Calculated properties

Within HSE06, I3Cl in Pmmn is found to have a calculated E_gap of 2.00 eV.
Within HSE06, CuGaGeSiAs4 in I-4 is found to have a calculated E_gap of 1.09 eV.
Within HSE06, SnBi4Te7 in P-3m1 is found to have a calculated E_gap of 0.68 eV.
cubic SrF2 was studied in DD-r²SCANH with spin-orbit coupling, where its calculated E_gap equals 12.38 eV.